Simulation summary

| Formula | Symmetry | System | experiment | Method | Remark | Surface formation energy [J m-2] |
|---|---|---|---|---|---|---|
| CaHgF2I2 | R-3m | (11-20) surface, 7.8 Å film | - | GGA-PBEsol | - | 0.04 |
| β-Ag2Te | P21/c | (010) surface, 4.5 Å film | - | GGA-PBE | - | 0.21 |
| MgZn$_{3}$S$_{2}$Se$_{2}$ | P3m1 | (11-20) surface, slab thickness = 9.8 Å | - | LDA | doubtful: it includes the strain energy of another functional's geometry | 0.47 |
| scotlandite (lead sulphite) | - | (010) surface, slab thickness = 8.0 Å | - | GGA-PBEsol | - | 0.43 |
| D023 zirconium trialuminide | - | (100) surface, slab thickness = 8.0 Å | - | EAM (force field) | - | 1.02 |
| Ga$_{2}$S$_{2}$Se | Cc | (010) surface, slab thickness = 9.8 Å | - | GGA-PBEsol | - | 0.43 |
| hexagonal lanthanum(III) oxide | - | (0001) surface, slab thickness = 12.4 Å | - | vdW-DF2 | - | 0.83 |
| LiSbSe$_{2}$ | P2$_{1}$/m | (010) surface, slab thickness = 8.6 Å | - | rev-vdW-DF2 | doubtful: it includes the strain energy of another functional's geometry | 0.29 |
| OsPt$_{4}$ | R-3m | (10-11) surface, slab thickness = 9.5 Å | - | MACE-MPA-0 (machine-learned potential) | - | 2.02 |
| TiNbN2 | I41/amd | (001) surface, 4.3 Å film | - | GGA-PBE | doubtful: it includes the strain energy of another functional's geometry | 1.18 |
| ordered NiGe$_{0.5}$Si$_{0.5}$ | P2$_{1}$/m | (010) surface, slab thickness = 6.7 Å | - | SevenNet-l3i5 (machine-learned potential) | - | 1.44 |
| SnSi2CGe2 | Imm2 | (010) surface, 3.8 Å film | - | PET-OMat-S (machine-learned potential) | - | 0.75 |
| Mo$_{3}$CrN$_{4}$ | P-6m2 | (11-20) surface, slab thickness = 4.2 Å | - | GGA-PBE | doubtful | 2.22 |
| Sc$_{3}$Al | P6$_{3}$/mmc | (0001) surface, slab thickness = 9.9 Å | - | r2SCAN+rVV10 | doubtful: it includes the strain energy of another functional's geometry | 1.49 |
| ordered Mo$_{0.75}$W$_{0.25}$Si$_{2}$ | Immm | (010) surface, slab thickness = 3.9 Å | - | SevenNet-l3i5 (machine-learned potential) | - | 1.22 |
| ordered Zr$_{0.2}$Ti$_{0.8}$N | C2/m | (100) surface, slab thickness = 17.5 Å | - | PET-MAD-S 1.6 (machine-learned potential) | - | 2.80 |
| ordered CdS$_{0.5}$Se$_{0.5}$ | Pmn2$_{1}$ | (100) surface, slab thickness = 6.3 Å | - | MACE-MPA-0 (machine-learned potential) | - | 0.32 |
| YCuAs$_{2}$ | P4/nmm | (100) surface, slab thickness = 3.9 Å | - | GGA-PBEsol | - | 1.16 |
| europium monotelluride | Fm-3m | (001) surface, slab thickness = 15.9 Å | - | GGA-PBEsol | - | 0.41 |
| palladium | Fm-3m | (001) surface, slab thickness = 7.8 Å | Pd (fcc, Fm-3m): mean surface energy 2.1 J/m² | PW91 | doubtful: it includes the strain energy of another functional's geometry | 1.49 |
| Pt2GeSi | P21/m | (010) surface, 3.6 Å film | - | optB88-vdW | doubtful: it includes the strain energy of another functional's geometry | 0.93 |
| In$_{2}$Ga$_{2}$As$_{3}$Sb | R3m | (11-20) surface, slab thickness = 8.5 Å | - | GGA-PBEsol | - | 0.53 |
| rock-salt magnesium monoxide | - | (110) surface, slab thickness = 6.0 Å | MgO (Fm-3m): surface energy 1.2 J/m² (experimental) | PET-OMAD-S (machine-learned potential) | - | 2.29 |
| KFe$_{2}$As$_{2}$ | I4/mmm | (101) surface, slab thickness = 7.1 Å | - | GGA-PBEsol | - | 1.04 |
| anatase titanium(IV) oxide | I4$_{1}$/amd | (110) surface, slab thickness = 8.0 Å | TiO2 (anatase, I41/amd): mean surface energy 0.7 J/m² | PET-MAD-S 1.6 (machine-learned potential) | - | 1.32 |
| hawleyite (cadmium(II) sulfide) | - | (110) surface, slab thickness = 6.3 Å | - | LDA | doubtful: it includes the strain energy of another functional's geometry | 0.54 |
| PtPb$_{4}$ | Ccce | (001) surface, slab thickness = 10.0 Å | - | GGA-PBEsol | - | 0.65 |
| Cd$_{4}$ZnS$_{3}$Se$_{2}$ | Imm2 | (100) surface, slab thickness = 8.2 Å | - | Stillinger-Weber (force field) | - | 0.87 |
| C54 titanium disilicide | Fddd | (001) surface, slab thickness = 6.4 Å | - | PET-MAD-S 1.6 (machine-learned potential) | - | 1.97 |
| MnNiAs | F-43m | (110) surface, slab thickness = 4.0 Å | - | LDA | doubtful: it includes the strain energy of another functional's geometry | 1.78 |
| Ti2Ga | P63/mmc | (10-10) surface, 15.5 Å film | - | vdW-DF-C09 | doubtful: it includes the strain energy of another functional's geometry | 2.55 |
| B$_{2}$NP | R3m | (11-20) surface, slab thickness = 8.7 Å | - | PET-MAD-S 1.6 (machine-learned potential) | - | 0.51 |